Calculations on a F–N defect pair (F_i–N_O) in alpha-quartz SiO2 (space group P3221, trigonal) (charge -1, spin 1/2, about C1 symmetry, nucleus: F with 1 Si at 1.72 Å, part of the defect, 2.22 Å from the atom with the most spin) with PBEsol on HSE06 geometries yield an atomic spin population (Voronoi partitioning) of 0.111 electrons.
Calculations on Fe on Si's site in 4H-SiC (space group P63mc) (4H polytype, charge -2, spin 2, on the hexagonal site of Si, about Cs symmetry, nucleus: C with 3 Si at 1.82 Å and 1 Fe at 2.04 Å, 2.04 Å from the atom with the most spin, mean of 2 alike) with r2SCAN on HSE06 geometries (remark: sensitive to the k-mesh) yield an atomic spin population (Voronoi partitioning) of 0.069 electrons.
With r2SCAN on HSE06 geometries, we obtain for a Ru interstitial defect (Ru_i) in monoclinic HfO2 (charge +1, spin 1/2, about Ci symmetry, nucleus: Hf with 7 O at 2.03 to 2.28 Å, 3.3 Å from the atom with the most spin, mean of 2 alike) an atomic spin population (Voronoi partitioning) of 0.000 electrons.
Calculations on a P–C defect pair (P_Si–C_N) in β-Si3N4 (charge +1, spin 1/2, on the N site with 3 Si at a mean 1.73 Å, about Cs symmetry, nucleus: Si with 3 N at 1.72 to 1.73 Å and 1 C at 1.84 Å, 1.84 Å from the atom with the most spin, mean of 2 alike) with PBEsol on HSE06 geometries yield an atomic spin population (Voronoi partitioning) of 0.011 electrons.
With PBEsol on HSE06 geometries, we obtain for a vacancy–P defect pair (V_Si–P_Si) in zinc-blende Si0.5Ge0.5 (an ordered alloy, charge 0, spin 1/2, about C1 symmetry, nucleus: Ge with 3 Si at 2.42 to 2.50 Å, 3.64 Å from the atom with the most spin) (remark: the ground state is unsure) an atomic spin population (Voronoi partitioning) of 0.044 electrons.
With DD-PBE0 on HSE06 geometries, we obtain for a Fe substitutional (Fe_Si) in diamond cubic Si (charge 0, spin 2, about Cs symmetry, nucleus: Fe with 4 Si at 2.39 to 2.44 Å, part of the defect and with the most spin) an atomic spin population (Voronoi partitioning) of 3.321 electrons.